{"compound": "PtNiO2", "space_group": "R-3m", "system": "(11-20) surface, 4.3 Å film", "method": "PBEsol", "remark": "not the ground state", "magnetic moment [μ_B/atom]": 0.16}
{"compound": "ordered Ga0.75Al0.25P", "space_group": "I-42m, #121", "system": "Ge substituting for Ga (Ge_Ga) (site 2 of 2), 1 in 15", "method": "HSE06", "calculated largest energy gap near the Fermi level [eV]": 2.146, "calculated HOMO-LUMO gap [eV]": 0.000}
{"compound": "S6SeSn4Te", "space_group": "Cm, #8", "system": "Ga substituting for Sn (Ga_Sn) (next to 5 S and 1 Te), 1 in 8", "method": "HSE06", "calculated largest energy gap near the Fermi level [eV]": 0.662, "calculated HOMO-LUMO gap [eV]": 0.000}
{"compound": "ordered Zr0.75Ti0.25S2", "system": "neutral Zr-site vacancy (V_Zr) in a sheet, 36-atom cell, from the pure elements", "method": "LDA", "remark": "doubtful: it includes the strain energy of another functional's geometry", "defect formation enthalpy ΔHf [eV]": 6.46}
{"compound": "Cl4Cs2Mg", "space_group": "I4/mmm, #139", "method": "LDA", "ΔEf [eV per atom]": -2.20}
{"compound": "RhCo", "space_group": "P-3m1", "method": "HISS", "magnetic moment [μ_B/atom]": 1.67}
{"compound": "Ge6Se3SnTe4", "space_group": "Cm, #8", "system": "neutral Ge-site vacancy (V_Ge) (site 4 of 6), 42-atom cell, from the pure elements", "method": "OFR2", "remark": "doubtful: it includes the strain energy of another functional's geometry", "defect formation enthalpy ΔHf [eV]": 0.60}
{"compound": "Ge7Se3SnTe5", "space_group": "Pm, #6", "method": "r2SCAN", "a-axis lattice constant [Å]": 8.861, "b-axis length [Å]": 4.129, "lattice constant c [Å]": 12.45}
{"compound": "CaMoO4", "space_group": "C2/c", "system": "Re substituting for Mo, 1 in 4", "method": "PBEsol", "energy of substitution [eV]": 2.46}
{"compound": "Ga3PtSr", "space_group": "C2/c, #15", "system": "Si substituting for Ga (Si_Ga) (5-fold site), 1 in 18", "method": "HSE12", "DOS within ~0.4 eV of EF [states/eV per atom]": 0.239}
{"compound": "CoMoRu5", "space_group": "P3m1, #156", "system": "Cu substituting for Ru (Cu_Ru) (site 4 of 10), 10% Cu", "method": "HSE06", "remark": "doubtful: the cells may be in different spin or electronic states, so their differences needn't come from the stated change", "degree of spin polarisation around EF [%]": -3.58, "net spin magnetisation per cell [μ_B]": 4.225}
{"compound": "CoMn2S4", "space_group": "C2/m, #12", "method": "PBEsol", "remark": "not the ground state", "DOS within ~0.4 eV of EF [states/eV per atom]": 0.666, "degree of spin polarisation around EF [%]": 2.60, "G_VRH [GPa]": 84.04, "isotropic Young's modulus in the Voigt–Reuss–Hill (VRH) scheme [GPa]": 203.8, "highest Γ-point phonon frequency of the simulation cell [cm-1]": 419.3, "maximum site-projected spin moment [μ_B]": 1.337}
{"compound": "AlLiO2", "space_group": "I41/amd, #141", "system": "(110) surface, 8.2 Å film", "method": "PBEsol+D3(BJ)", "calculated direct band gap [eV]": 3.924}
{"compound": "InSbSe", "system": "nanosheet", "method": "r2SCAN", "remark": "doubtful", "ionization potential [eV]": 5.42}
{"compound": "Ta2CSeTe", "space_group": "P3m1", "system": "P substituting for C, 1 in 7", "method": "rev-vdW-DF2", "DOS within ~0.4 eV of EF [states/eV per atom]": 0.266}
{"compound": "Be2CuGaS4", "space_group": "I-42m, #121", "method": "PBEsol+D3", "calculated largest energy gap near the Fermi level [eV]": 2.170, "calculated HOMO-LUMO gap [eV]": 2.170}
{"compound": "AsCa2NZn", "space_group": "P4/mmm, #123", "method": "rev-vdW-DF2", "DOS within ~0.4 eV of EF [states/eV per atom]": 0.115}
{"compound": "Sc4AgZn2In", "space_group": "R-3m", "method": "HSE12s", "DOS within ~0.4 eV of EF [states/eV per atom]": 0.548}
{"compound": "CaCl4Mn", "space_group": "P2/m, #10", "method": "optB86b-vdW+U", "maximum site-projected spin moment [μ_B]": 4.604}
{"compound": "CoNi2Pt3Si6", "space_group": "P4mm, #99", "system": "Fe substituting for Ni (Fe_Ni) (site 1 of 2), 1 in 8", "method": "SCAN+rVV10", "DOS within ~0.4 eV of EF [states/eV per atom]": 0.267}
{"compound": "Co4Zn", "space_group": "I4/m, #87", "method": "r2SCAN-L", "remark": "doubtful: it includes the strain energy of another functional's geometry", "ΔEf [eV per atom]": 0.03}
{"compound": "rock salt AsU", "method": "r2SCAN", "DOS within ~0.4 eV of EF [states/eV per atom]": 1.272, "degree of spin polarisation around EF [%]": 78.26, "maximum site-projected spin moment [μ_B]": 2.458, "experiment": "ordered moment = 2.2 μB (for U)"}
{"compound": "BaSrTlInI6", "space_group": "R3", "method": "PBEsol", "c33 [GPa]": 14.56, "c44 [GPa]": 4.08, "highest Γ-point phonon frequency of the simulation cell [cm-1]": 117.1, "mixing energy relative to BaSrTl2I6 and BaSrIn2I6 in the R3 structure [meV/atom]": 0.168, "Poisson's ratio νH in the Hill approximation": 0.412, "longitudinal acoustic velocity (polycrystalline average) [km/s]": 2.003}
{"compound": "KNbO3", "space_group": "Amm2", "method": "HSEsol", "calculated largest energy gap near the Fermi level [eV]": 3.372, "calculated HOMO-LUMO gap [eV]": 3.372}